DFT results

1. HfIrAu (I4mm, tetragonal), 197Au Mössbauer spectrum: r²SCAN Au quadrupole splitting -2.42 mm/s, Vzz(Au) -22.8 ×10²¹ V/m², Au-site field-gradient asymmetry parameter 0.00
2. SnNb3S6 (P6322, hexagonal): HSE06 + SOC Seebeck coefficient at zero doping and 300 K with 1/τ(E) ∝ DOS(E) 3 μV K⁻¹
3. rhombohedral RbErS2(10-14)/cubic lead selenide (110) stack: r²SCAN+rVV10 with HSE06 band edges (remark: 4f levels left out; this method missed its lab check) conduction band offset ΔEc (positive if lower in PbSe) 1.76 eV
4. BaGa2Si2O8 (C2/c, monoclinic), substitutional terbium impurity at the barium site, in the growth limit that most favours this defect: r²SCAN with HSE06 band edges defect formation energy at the valence band maximum (q = +1) -1.93 eV
5. Ca3Si2O7 (tricalcium disilicate) (P21/c, monoclinic), holes in the valence band: r²SCAN + SOC (S²σ/τ)_max at T = 900 K 9.0 ×10¹⁰ W/(m K² s)
6. MoCr2Ni9 (P4/mmm, tetragonal): r²SCAN + SOC magnetic anisotropy energy density 0.36 MJ/m³, magnetocrystalline energy 0.15 meV per magnetic atom, anisotropy field Ba 1.7 T, hardness parameter κ 1.24, theoretical limit of the magnetic energy product (BH)_max 59 kJ/m³
7. P-421c Pd4Se(100) on F-43m GaAs(110): r²SCAN+rVV10 (remark: this method failed a lab check: work of separation) ideal work of separation 2.10 J m⁻²
8. Cu4Ge3SiO12 (Pmm2, orthorhombic): r²SCAN+U+rVV10 Curie–Weiss θ -49 K
9. MgAu2Zn4 (R-3m), 197Au Mössbauer spectrum: r²SCAN Au quadrupole splitting 1.00 mm/s, Vzz(Au) 9.47 ×10²¹ V/m², Au-site field-gradient asymmetry parameter 0.00
10. L-antimony(III) oxyfluoride (Pnma, orthorhombic), substitutional sulfur impurity at the fluorine site, in the growth limit that most favours this defect: r²SCAN+rVV10 with HSE06 band edges (remark: further charges may be stable) energy of defect formation with the Fermi level at the gap centre 0.62 eV
11. tetragonal AlGaAs2(001) [zincblende (100)]/tetragonal silver tetrafluoroaurate (100) stack: r²SCAN+rVV10 with HSE06 band edges (remark: this method missed its lab check) conduction band offset ΔEc (positive if lower in AgAuF4) 0.93 eV
12. Ba2B10O17 (P-1, triclinic), electron carriers: r²SCAN + SOC 300 K Seebeck coefficient when doped to 1e+21 carriers per cubic centimeter -59 μV K⁻¹
13. RuAs (Pnma): r²SCAN highest magnon speed 110 km/s
14. Cs3ReCl2F6 (C2/m): r²SCAN shifted to the HSE06 gap optical absorption edge at 10 μm⁻¹ (direct transitions only) 6.79 eV, absorption coefficient at 589 nm from direct transitions 7.7 per μm
15. scheelite-type potassium pertechnetate, evaluated at temperature T = 300 K: r²SCAN median mean free path (MFP) of heat-conducting phonons 5.9 nm, median group velocity of heat-carrying phonons 1.7 km/s
16. MgAg3Au2 (R32, rhombohedral), 197Au Mössbauer spectrum: r²SCAN Au quadrupole splitting 0.04 mm/s